Computed values

Q: What does r2SCAN give for interstitial F at the Σ3 (112)[1-10] symmetric tilt grain boundary in fluorite CoSi2 (boundary loaded with 0.96 solute atoms per nm²) (remark: not checked against measurements)?
A: The segregation energy at the most favourable site relative to the corresponding bulk CoSi2 site, negative if bound is -2.56 eV.